Relaxed structures from a DFT study of interstitial H near the interface of GeO2 on Ge(001)

They can include metastable forms and reference structures, such as a clean host or a free molecule. Learned potentials proposed many of the starting structures, and made any amorphous part.

A periodic cell (Ge124H7O63, charge +1), relaxed in HSE06:
194
Lattice="11.3532 0 0 0 11.3532 0 0.4811 -0.3806 28.5721" pbc="T T T"
O 5.046 4.784 0.138
H 4.336 9.287 0.061
O 5.893 0.569 0.51
O 8.57 8.227 0.815
O 3.179 2.791 0.855
H 11.136 5.404 1.003
Ge 7.483 1.05 1.056
Ge 2.031 7.414 1.268
Ge 9.808 9.408 1.325
Ge 1.961 1.637 1.455
Ge 4.234 4.048 1.509
Ge 10.179 4.328 1.518
Ge 3.853 9.145 1.488
Ge 7.452 7.086 1.646
H 6.947 2.342 2.053
Ge 0.219 8.344 2.672
Ge 3.023 11.146 2.702
Ge 8.694 11.087 2.742
Ge 0.188 2.748 2.764
Ge 2.917 5.644 2.761
Ge 5.724 8.319 2.846
Ge 5.746 2.9 3.05
Ge 8.738 5.572 3.014
Ge 10.087 1.286 4.119
Ge 4.439 1.172 4.211
Ge 1.546 4.191 4.21
Ge 7.15 9.817 4.189
Ge 1.509 9.857 4.163
Ge 4.387 6.9 4.291
Ge 10.213 7.015 4.273
Ge 7.279 4.213 4.4
Ge 3.011 2.723 5.557
Ge 8.705 2.679 5.638
Ge 2.952 8.412 5.594
Ge 8.68 8.441 5.575
Ge 0.108 11.241 5.608
Ge 0.199 5.571 5.706
Ge 5.854 11.223 5.698
Ge 5.796 5.571 5.764
Ge 1.562 1.321 6.987
Ge 7.275 7.038 7.044
Ge 4.39 9.798 7.045
Ge 7.281 1.296 7.083
Ge 4.39 4.093 7.092
Ge 10.105 4.13 7.057
Ge 1.603 6.996 7.091
Ge 10.06 9.834 7.057
Ge 2.974 -0.1 8.412
Ge 8.669 5.577 8.428
Ge 8.676 -0.113 8.511
Ge 0.181 2.722 8.461
Ge 5.843 2.703 8.483
Ge 3.002 5.556 8.502
Ge 5.839 8.415 8.472
Ge 11.493 8.402 8.461
Ge 1.583 9.829 9.843
Ge 4.387 1.291 9.863
Ge 10.123 1.311 9.897
Ge 1.573 4.133 9.911
Ge 7.26 4.172 9.852
Ge 4.447 6.978 9.896
Ge 10.07 6.976 9.876
Ge 7.235 9.83 9.918
Ge 0.194 -0.133 11.286
Ge 5.769 -0.117 11.298
Ge 3.014 2.714 11.316
Ge 8.701 2.785 11.253
Ge 5.846 5.543 11.307
Ge 11.489 5.562 11.291
Ge 3.016 8.434 11.265
Ge 8.66 8.39 11.311
Ge 7.196 1.397 12.579
Ge 1.586 7.006 12.639
Ge 1.622 1.25 12.725
Ge 4.418 4.15 12.746
Ge 10.098 4.157 12.749
Ge 7.231 6.968 12.731
Ge 10.127 9.807 12.691
Ge 4.377 9.83 12.776
Ge 8.622 -0.033 13.884
Ge 5.847 2.72 14.148
Ge 11.567 2.683 14.083
Ge 2.962 5.605 14.086
Ge 5.778 8.364 14.149
Ge 11.585 8.384 14.124
Ge 8.676 5.601 14.16
Ge 2.987 -0.12 14.277
Ge 7.311 9.862 15.305
Ge 10.057 1.249 15.366
Ge 1.623 4.117 15.487
Ge 7.255 4.167 15.56
Ge 4.271 7.021 15.618
Ge 10.181 6.964 15.554
Ge 4.517 1.262 15.651
Ge 1.553 9.771 15.722
Ge 9.17 8.947 16.554
Ge 10.889 10.768 16.712
Ge 8.941 2.884 16.775
Ge 6.027 -0.225 16.895
Ge 3.331 3.035 16.907
Ge 11.347 5.263 16.884
Ge 5.638 5.456 16.876
O 10.089 4.1 17.292
Ge 2.951 8.4 17.275
O 4.495 4.244 17.493
H 6.918 0.626 17.797
H 0.588 5.634 18.222
O 6.381 6.424 18.167
O 8.421 8.819 18.162
O 10.822 0.143 18.338
O 8.454 2.163 18.318
O 2.522 2.479 18.376
Ge 4.704 9.725 18.381
O 2.092 7.425 18.553
O 3.974 11.083 19.246
O 10.68 7.489 19.328
O 6.754 3.911 19.559
O 5.513 8.73 19.608
Ge 6.364 7.215 19.727
Ge 9.203 8.395 19.656
O 1.11 9.714 19.662
Ge 8.252 3.021 19.813
Ge 0.961 7.983 19.777
Ge 11.094 10.776 19.892
Ge 2.618 2.969 20.044
O 9.647 3.986 20.176
O 3.861 4.164 20.268
O 7.962 7.466 20.427
O 1.131 3.756 20.464
O 9.731 9.841 20.489
Ge 5.514 4.413 20.701
Ge 3.983 0.237 20.899
O 5.648 6.136 20.915
O 11.548 0.69 20.959
O 2.893 1.577 21.049
O 8.034 1.914 21.139
O 5.601 0.7 21.349
Ge 10.968 3.876 21.302
O 1.238 7.555 21.446
O 3.513 10.242 21.885
Ge 6.576 1.926 22.096
O 10.905 5.389 22.12
O 5.887 3.531 22.161
Ge 11.277 1.069 22.634
O 10.707 2.708 22.563
O 5.679 8.407 22.575
Ge 0.415 6.731 22.757
O 10.13 -0.065 23.238
Ge 4.425 9.502 23.16
O 3.47 2.812 23.639
O 10.429 7.554 23.579
O 1.312 0.996 23.69
O 6.989 1.536 23.727
O 7.689 6.411 23.69
Ge 6.099 7.16 23.747
O 4.647 6.145 23.945
O 1.682 6.299 23.884
H 3.947 3.567 23.996
O 3.236 8.639 24.097
O 5.048 10.803 24.143
Ge 3.175 6.956 24.53
Ge 6.574 0.107 24.613
Ge 2.129 2.249 24.582
Ge 9.226 6.723 24.567
O 7.938 10.374 24.602
Ge 9.542 -0.282 24.867
O 1.05 3.589 24.852
O 10.046 5.268 25.101
O 6.014 8.192 25.169
O 10.447 9.793 25.62
H 9.525 0.997 25.677
Ge 11.274 4.341 25.923
O 2.775 1.542 26.044
O 8.718 7.616 25.998
O 6.401 0.653 26.267
O 3.071 6.743 26.266
Ge 7.082 7.98 26.508
O 1.684 10.212 26.507
O 10.437 3.028 26.735
Ge 11.516 9.473 26.923
O 0.457 7.766 27.008
Ge 2.632 0.182 27.093
O 0.856 5.133 27.182
O 6.422 6.566 27.282
Ge 1.74 6.638 27.411
O 6.856 9.423 27.478
O 4.172 10.824 27.539
Ge 5.907 10.913 27.508
O 8.11 4.255 27.671
Ge 9.422 3.192 28.148
O 8.769 1.55 28.369
Ge 6.978 5.368 28.424
O 1.759 0.673 28.524
O 10.793 9.929 28.46

A periodic cell (Ge124H7O63, charge +1), relaxed in HSE06:
194
Lattice="11.3532 0 0 0 11.3532 0 0.4811 -0.3806 28.5721" pbc="T T T"
H 4.249 9.318 0.032
O 5.231 4.571 0.314
Ge 7.303 0.943 0.71
H 6.141 3.104 0.745
O 8.558 8.237 0.798
O 3.141 2.864 0.948
H 11.121 5.388 0.972
Ge 1.921 7.505 1.255
Ge 9.735 9.482 1.315
O 6.467 2.458 1.426
Ge 1.915 1.682 1.478
Ge 10.158 4.321 1.495
Ge 3.791 9.169 1.467
Ge 4.091 4.18 1.646
Ge 7.441 7.104 1.637
Ge 8.51 11.189 2.612
Ge 0.126 8.413 2.685
Ge 2.962 11.164 2.701
Ge 0.13 2.759 2.777
Ge 2.765 5.785 2.79
Ge 5.674 8.324 2.815
Ge 8.714 5.567 2.99
Ge 5.606 2.951 3.088
Ge 9.996 1.277 4.067
Ge 7.113 9.833 4.141
Ge 4.383 1.164 4.221
Ge 1.495 4.201 4.216
Ge 1.468 9.869 4.173
Ge 4.346 6.928 4.292
Ge 10.171 7.016 4.265
Ge 7.255 4.191 4.363
Ge 8.632 8.45 5.548
Ge 2.966 2.729 5.56
Ge 8.672 2.678 5.625
Ge 2.92 8.433 5.606
Ge 11.39 11.253 5.58
Ge 0.155 5.581 5.711
Ge 5.764 5.559 5.731
Ge 5.82 11.213 5.681
Ge 1.496 1.333 6.971
Ge 7.225 7.044 7.018
Ge 4.355 9.814 7.05
Ge 10.012 9.837 7.041
Ge 7.24 1.299 7.066
Ge 4.354 4.102 7.082
Ge 10.059 4.135 7.052
Ge 1.566 7.006 7.088
Ge 2.924 -0.084 8.398
Ge 8.622 5.588 8.413
Ge 8.634 -0.108 8.5
Ge 5.806 2.707 8.47
Ge 11.488 2.732 8.459
Ge 2.967 5.564 8.495
Ge 5.8 8.417 8.465
Ge 11.451 8.413 8.451
Ge 7.223 4.176 9.842
Ge 1.546 9.835 9.834
Ge 4.347 1.299 9.851
Ge 10.084 1.313 9.89
Ge 1.539 4.137 9.903
Ge 4.413 6.98 9.893
Ge 10.032 6.979 9.864
Ge 7.2 9.83 9.909
Ge 8.665 2.79 11.246
Ge 5.733 -0.114 11.286
Ge 11.513 -0.127 11.279
Ge 2.982 2.72 11.309
Ge 5.812 5.544 11.303
Ge 11.456 5.568 11.281
Ge 2.982 8.438 11.258
Ge 8.627 8.393 11.304
Ge 7.162 1.398 12.57
Ge 1.556 7.005 12.634
Ge 1.595 1.253 12.716
Ge 4.387 4.15 12.743
Ge 10.069 4.16 12.741
Ge 7.202 6.968 12.726
Ge 10.098 9.808 12.683
Ge 4.348 9.832 12.769
Ge 8.594 -0.032 13.875
Ge 5.816 2.718 14.144
Ge 11.544 2.688 14.074
Ge 2.934 5.605 14.087
Ge 5.752 8.367 14.144
Ge 11.559 8.386 14.117
Ge 8.649 5.602 14.155
Ge 2.961 -0.119 14.271
Ge 7.29 9.863 15.301
Ge 10.039 1.247 15.351
Ge 1.6 4.114 15.492
Ge 10.158 6.966 15.547
Ge 7.23 4.163 15.553
Ge 4.25 7.018 15.617
Ge 4.492 1.256 15.651
Ge 1.534 9.768 15.716
Ge 9.151 8.949 16.55
Ge 10.871 10.769 16.704
Ge 8.924 2.881 16.758
Ge 3.312 3.028 16.913
Ge 11.323 5.268 16.879
Ge 5.62 5.453 16.877
Ge 6.006 11.122 16.897
O 10.052 4.115 17.277
Ge 2.935 8.399 17.273
O 4.478 4.239 17.491
H 6.893 0.625 17.8
H 0.557 5.64 18.22
O 6.372 6.405 18.174
O 8.41 8.819 18.162
O 10.824 0.144 18.329
O 8.468 2.144 18.302
O 2.523 2.469 18.392
Ge 4.699 9.703 18.386
O 2.078 7.429 18.556
O 10.677 7.5 19.339
O 3.972 11.055 19.259
O 6.816 3.905 19.573
O 5.496 8.699 19.615
Ge 6.365 7.192 19.736
Ge 9.197 8.403 19.656
O 1.108 9.724 19.68
Ge 8.304 2.994 19.805
Ge 0.958 7.993 19.788
Ge 11.09 10.788 19.889
Ge 2.655 2.944 20.063
O 9.714 3.94 20.162
O 3.93 4.103 20.279
O 7.963 7.467 20.427
O 1.199 3.773 20.509
O 9.721 9.856 20.482
Ge 5.574 4.375 20.723
Ge 4.01 0.211 20.91
O 11.54 0.716 20.944
O 5.679 6.102 20.934
O 2.906 1.54 21.06
O 8.09 1.873 21.119
O 5.636 0.683 21.322
Ge 11.017 3.876 21.312
O 1.251 7.566 21.455
O 3.559 10.215 21.906
Ge 6.64 1.873 22.088
O 10.919 5.402 22.107
O 5.962 3.485 22.178
Ge 11.305 1.073 22.63
O 10.772 2.727 22.594
O 5.727 8.357 22.587
Ge 0.443 6.727 22.765
O 10.14 -0.047 23.222
Ge 4.476 9.459 23.166
O 3.522 2.753 23.627
O 10.467 7.548 23.607
O 1.335 0.962 23.694
O 7.09 1.436 23.696
O 7.737 6.374 23.722
Ge 6.145 7.117 23.77
O 1.72 6.275 23.877
H 3.995 3.512 23.979
O 4.69 6.105 23.964
O 3.286 8.604 24.11
O 5.137 10.745 24.139
Ge 3.213 6.919 24.536
Ge 6.672 0.022 24.61
Ge 2.194 2.186 24.587
Ge 9.275 6.701 24.594
O 8.052 10.302 24.665
Ge 9.635 -0.276 24.877
O 1.16 3.554 24.904
O 10.112 5.244 25.098
O 6.063 8.153 25.191
O 10.722 9.914 25.581
H 9.559 1.005 25.675
Ge 11.338 4.311 25.923
O 2.892 1.417 25.993
O 8.763 7.596 26.028
O 6.488 0.613 26.241
O 3.104 6.697 26.274
Ge 7.113 7.921 26.54
O 10.492 3 26.711
O 1.953 10.067 26.765
O 0.483 7.754 26.92
Ge 11.663 9.481 26.949
Ge 2.798 0.179 27.188
O 0.882 5.12 27.197
O 6.45 6.46 27.256
Ge 1.748 6.637 27.394
O 6.868 9.339 27.545
Ge 6.148 10.974 27.623
O 8.112 4.141 27.689
O 4.389 -0.273 27.816
Ge 9.467 3.095 28.121
O 8.917 1.417 28.251
Ge 7.038 5.313 28.44
O 10.848 9.911 28.446
O 1.796 0.772 28.493

A periodic cell (Ge124H7O63, net moment 1 μB), relaxed in HSE06:
194
Lattice="11.3532 0 0 0 11.3532 0 0.4811 -0.3806 28.5721" pbc="T T T"
H 4.324 9.336 0.093
O 5.295 4.553 0.165
Ge 3.548 4.394 0.512
O 5.794 0.539 0.572
O 8.58 8.26 0.839
O 3.364 2.661 0.95
H 11.2 5.422 1.048
Ge 7.108 1.477 1.303
Ge 1.944 7.55 1.322
Ge 9.705 9.556 1.341
Ge 2.006 1.626 1.467
Ge 10.216 4.362 1.546
Ge 3.851 9.199 1.522
Ge 7.455 7.12 1.672
H 4.924 3.93 2.54
Ge 2.895 5.695 2.653
Ge 0.136 8.493 2.701
Ge 8.538 11.29 2.652
Ge 0.209 2.745 2.761
Ge 3.064 11.186 2.763
Ge 5.74 8.366 2.867
Ge 5.896 2.827 2.961
Ge 8.757 5.594 3.035
Ge 10.099 1.258 4.099
Ge 4.501 1.247 4.216
Ge 1.596 4.201 4.162
Ge 4.423 6.863 4.236
Ge 1.541 9.882 4.193
Ge 7.197 9.876 4.177
Ge 10.226 7.055 4.273
Ge 7.349 4.137 4.379
Ge 3.04 2.738 5.548
Ge 2.99 8.39 5.571
Ge 8.689 8.466 5.573
Ge 0.132 11.259 5.619
Ge 8.788 2.676 5.653
Ge 5.85 5.529 5.706
Ge 0.241 5.591 5.668
Ge 5.874 11.244 5.691
Ge 1.583 1.352 6.982
Ge 7.281 7.035 7.01
Ge 4.418 9.803 7.026
Ge 7.317 1.307 7.075
Ge 4.421 4.108 7.075
Ge 10.16 4.149 7.053
Ge 1.632 7.002 7.08
Ge 10.079 9.847 7.058
Ge 2.993 -0.091 8.393
Ge 8.693 5.592 8.405
Ge 8.698 -0.102 8.514
Ge 0.215 2.741 8.47
Ge 5.871 2.714 8.47
Ge 3.033 5.564 8.492
Ge 0.163 8.411 8.451
Ge 5.86 8.416 8.456
Ge 4.414 1.295 9.848
Ge 7.288 4.184 9.837
Ge 1.606 9.84 9.832
Ge 10.147 1.325 9.893
Ge 1.61 4.144 9.915
Ge 4.469 6.989 9.89
Ge 10.092 6.982 9.866
Ge 7.258 9.829 9.909
Ge 8.722 2.796 11.248
Ge 0.216 -0.124 11.281
Ge 5.791 -0.115 11.289
Ge 3.045 2.716 11.314
Ge 5.871 5.551 11.297
Ge 11.512 5.571 11.287
Ge 3.037 8.443 11.259
Ge 8.683 8.395 11.307
Ge 7.218 1.401 12.572
Ge 1.605 7.017 12.637
Ge 1.645 1.255 12.723
Ge 4.447 4.156 12.742
Ge 10.12 4.164 12.745
Ge 7.251 6.974 12.728
Ge 10.148 9.816 12.689
Ge 4.396 9.838 12.773
Ge 8.642 -0.026 13.886
Ge 5.872 2.724 14.145
Ge 11.585 2.687 14.081
Ge 2.982 5.61 14.081
Ge 0.25 8.392 14.126
Ge 5.795 8.37 14.148
Ge 8.695 5.606 14.157
Ge 3.006 -0.117 14.279
Ge 7.329 9.868 15.307
Ge 10.076 1.256 15.373
Ge 1.641 4.123 15.484
Ge 4.536 1.269 15.647
Ge 7.278 4.17 15.562
Ge 4.284 7.026 15.62
Ge 10.197 6.969 15.553
Ge 1.569 9.776 15.731
Ge 9.186 8.951 16.559
Ge 10.904 10.774 16.723
Ge 8.963 2.892 16.788
Ge 6.04 -0.22 16.897
Ge 3.349 3.039 16.905
Ge 11.366 5.27 16.881
Ge 5.654 5.458 16.872
O 10.119 4.099 17.31
Ge 2.962 8.4 17.288
O 4.508 4.251 17.499
H 6.929 0.627 17.806
H 0.615 5.654 18.212
O 6.404 6.421 18.165
O 8.435 8.818 18.167
O 8.466 2.169 18.33
O 10.826 0.147 18.353
O 2.545 2.468 18.373
Ge 4.717 9.726 18.383
O 2.111 7.438 18.588
O 10.695 7.496 19.338
O 3.982 11.074 19.26
O 6.746 3.901 19.562
O 5.536 8.732 19.606
Ge 6.377 7.212 19.724
Ge 9.213 8.393 19.662
O 1.114 9.727 19.681
Ge 8.246 3.019 19.826
Ge 0.971 7.996 19.805
Ge 11.093 10.783 19.909
Ge 2.616 2.957 20.042
O 9.634 3.993 20.193
O 3.85 4.16 20.277
O 1.118 3.735 20.437
O 7.972 7.459 20.43
O 9.731 9.841 20.5
Ge 5.506 4.413 20.699
Ge 3.982 0.227 20.913
O 5.641 6.137 20.901
O 11.536 0.696 20.982
O 2.887 1.566 21.05
O 8.025 1.92 21.16
Ge 10.972 3.883 21.301
O 5.597 0.711 21.353
O 1.224 7.591 21.483
O 3.515 10.232 21.9
Ge 6.564 1.933 22.116
O 10.923 5.408 22.091
O 5.877 3.541 22.165
O 10.72 2.729 22.574
O 5.664 8.397 22.598
Ge 11.274 1.084 22.659
Ge 0.408 6.738 22.785
Ge 4.418 9.499 23.19
O 10.112 -0.031 23.262
O 3.43 2.851 23.646
O 10.409 7.538 23.607
O 1.312 1.008 23.709
O 7.675 6.402 23.713
O 6.951 1.559 23.755
Ge 6.089 7.157 23.78
O 1.685 6.293 23.892
H 3.897 3.619 23.988
O 4.637 6.142 23.978
O 3.228 8.637 24.126
O 5.031 10.821 24.147
Ge 6.549 0.124 24.647
Ge 2.115 2.263 24.616
Ge 9.21 6.704 24.606
Ge 3.163 6.954 24.569
O 7.912 10.394 24.585
Ge 9.511 -0.267 24.887
O 1.022 3.582 24.91
O 10.043 5.242 25.091
O 6.005 8.199 25.19
O 10.396 9.792 25.623
H 9.487 1.006 25.708
Ge 11.238 4.329 25.983
O 8.686 7.587 26.034
O 2.793 1.567 26.068
O 6.409 0.665 26.3
O 3.054 6.714 26.299
O 1.635 10.271 26.448
Ge 7.054 7.981 26.546
O 10.419 3.007 26.801
O 0.46 7.784 26.908
Ge 11.5 9.488 26.907
Ge 2.647 0.168 27.084
O 0.82 5.156 27.218
O 6.353 6.589 27.33
Ge 1.707 6.671 27.448
O 4.181 10.759 27.43
O 6.871 9.437 27.489
O 8.284 4.492 27.634
Ge 5.918 10.923 27.553
Ge 9.396 3.258 28.212
Ge 7.01 5.393 28.437
O 1.805 0.653 28.531
O 8.529 1.755 28.528
O 10.826 9.947 28.453

A periodic cell (Ge124H7O63, net moment 1 μB), relaxed in HSE06:
194
Lattice="11.3532 0 0 0 11.3532 0 0.4811 -0.3806 28.5721" pbc="T T T"
H 4.324 9.318 0.091
O 5.307 4.524 0.194
O 5.83 0.492 0.564
O 8.578 8.258 0.837
O 3.349 2.743 0.935
H 11.177 5.442 1.045
Ge 7.142 1.446 1.299
Ge 2.025 7.457 1.319
Ge 9.744 9.514 1.345
Ge 2.029 1.651 1.444
Ge 10.216 4.363 1.549
Ge 3.866 9.187 1.527
Ge 7.458 7.109 1.667
H 3.969 4.83 2.155
Ge 0.181 8.422 2.693
Ge 8.581 11.267 2.657
Ge 0.229 2.761 2.759
Ge 5.793 2.896 2.758
Ge 3.059 11.191 2.75
Ge 2.938 5.724 2.867
Ge 5.749 8.367 2.875
Ge 8.747 5.588 3.038
Ge 10.089 1.294 4.094
Ge 4.505 1.301 4.153
Ge 1.567 4.203 4.222
Ge 1.519 9.899 4.178
Ge 7.198 9.894 4.173
Ge 7.235 4.156 4.292
Ge 10.212 7.051 4.281
Ge 4.41 6.988 4.354
Ge 0.111 -0.071 5.61
Ge 3.037 2.737 5.556
Ge 8.72 2.717 5.603
Ge 2.963 8.481 5.635
Ge 8.68 8.48 5.576
Ge 5.861 -0.069 5.663
Ge 0.21 5.601 5.698
Ge 5.831 5.559 5.719
Ge 1.574 1.358 6.985
Ge 10.108 4.163 7.046
Ge 7.277 7.048 7.02
Ge 7.3 1.332 7.06
Ge 4.407 4.125 7.079
Ge 1.611 7.026 7.092
Ge 4.412 9.871 7.051
Ge 10.069 9.865 7.056
Ge 2.981 -0.055 8.423
Ge 8.678 5.61 8.422
Ge 8.682 -0.08 8.505
Ge 5.86 2.733 8.47
Ge 0.187 2.755 8.454
Ge 3.018 5.583 8.495
Ge 0.147 8.432 8.462
Ge 5.849 8.441 8.452
Ge 7.271 4.201 9.846
Ge 1.593 9.857 9.842
Ge 4.402 1.33 9.864
Ge 10.132 1.342 9.891
Ge 1.584 4.162 9.906
Ge 4.456 7.01 9.889
Ge 10.078 7.004 9.877
Ge 7.244 9.851 9.907
Ge 0.2 -0.106 11.284
Ge 5.779 -0.095 11.293
Ge 3.024 2.744 11.318
Ge 8.709 2.812 11.251
Ge 5.854 5.571 11.302
Ge 11.499 5.588 11.29
Ge 8.667 8.417 11.311
Ge 3.024 8.459 11.265
Ge 7.208 1.417 12.576
Ge 1.594 7.03 12.642
Ge 1.632 1.274 12.723
Ge 4.428 4.178 12.748
Ge 10.108 4.181 12.749
Ge 7.238 6.992 12.731
Ge 10.135 9.833 12.692
Ge 4.386 9.854 12.776
Ge 8.631 -0.01 13.89
Ge 5.856 2.739 14.144
Ge 11.575 2.704 14.085
Ge 2.968 5.626 14.093
Ge 0.237 8.407 14.128
Ge 8.682 5.622 14.161
Ge 5.785 8.387 14.152
Ge 2.993 -0.1 14.279
Ge 7.319 9.884 15.311
Ge 10.069 1.27 15.375
Ge 1.628 4.136 15.494
Ge 4.524 1.282 15.65
Ge 7.264 4.182 15.562
Ge 4.277 7.04 15.625
Ge 10.186 6.984 15.558
Ge 1.559 9.79 15.73
Ge 9.176 8.968 16.563
Ge 10.896 10.789 16.728
Ge 8.948 2.901 16.784
Ge 6.026 -0.21 16.901
Ge 3.339 3.05 16.912
Ge 11.35 5.281 16.889
Ge 5.644 5.469 16.877
O 10.092 4.119 17.311
Ge 2.951 8.411 17.285
O 4.499 4.262 17.504
H 6.911 0.637 17.814
H 0.593 5.654 18.226
O 6.402 6.418 18.176
O 8.424 8.833 18.172
O 8.462 2.163 18.324
O 10.833 0.158 18.361
O 2.542 2.475 18.384
Ge 4.708 9.729 18.384
O 2.099 7.44 18.578
O 10.684 7.506 19.336
O 3.98 11.076 19.267
O 6.763 3.9 19.57
O 5.52 8.728 19.609
Ge 6.373 7.215 19.731
Ge 9.206 8.407 19.664
O 1.114 9.726 19.689
Ge 8.257 3.004 19.827
Ge 0.963 7.995 19.799
Ge 11.097 10.788 19.914
Ge 2.629 2.955 20.054
O 9.658 3.959 20.19
O 3.87 4.152 20.285
O 7.967 7.473 20.435
O 1.142 3.741 20.472
O 9.729 9.852 20.503
Ge 5.524 4.408 20.708
Ge 3.989 0.222 20.921
O 5.656 6.132 20.916
O 11.547 0.695 20.992
O 2.898 1.564 21.062
O 8.034 1.904 21.16
Ge 10.982 3.865 21.314
O 5.604 0.7 21.364
O 1.222 7.574 21.472
O 3.521 10.226 21.908
Ge 6.577 1.922 22.121
O 10.91 5.395 22.095
O 5.897 3.532 22.173
O 10.733 2.715 22.594
O 5.672 8.383 22.586
Ge 11.295 1.072 22.673
Ge 0.407 6.724 22.776
Ge 4.43 9.483 23.188
O 10.147 -0.056 23.28
O 3.46 2.85 23.648
O 10.413 7.523 23.605
O 1.341 1 23.716
O 7.681 6.373 23.69
O 6.968 1.541 23.758
Ge 6.095 7.128 23.753
O 4.638 6.115 23.947
O 1.689 6.277 23.877
H 3.887 3.656 23.953
O 3.239 8.618 24.121
O 5.05 10.796 24.152
Ge 3.171 6.932 24.549
Ge 6.57 0.101 24.646
Ge 2.144 2.261 24.613
Ge 9.214 6.674 24.59
O 7.933 10.371 24.582
Ge 9.533 -0.3 24.9
O 1.052 3.577 24.915
O 10.051 5.213 25.074
O 6.008 8.156 25.173
O 10.405 9.75 25.639
H 9.508 0.969 25.726
Ge 11.245 4.308 25.976
O 8.688 7.548 26.021
O 2.84 1.564 26.062
O 6.423 0.635 26.301
O 3.073 6.676 26.277
O 1.64 10.281 26.428
Ge 7.054 7.933 26.53
O 10.438 2.982 26.794
O 0.511 7.774 26.938
Ge 11.525 9.472 26.915
Ge 2.664 0.159 27.075
O 0.813 5.142 27.214
O 6.361 6.534 27.309
Ge 1.741 6.628 27.443
O 4.193 10.75 27.435
O 6.869 9.388 27.472
O 8.301 4.456 27.633
Ge 5.936 10.883 27.55
Ge 9.418 3.224 28.212
Ge 7.026 5.357 28.435
O 1.82 0.674 28.51
O 8.571 1.709 28.515
Ge 4.031 3.839 28.462
O 10.859 9.928 28.464
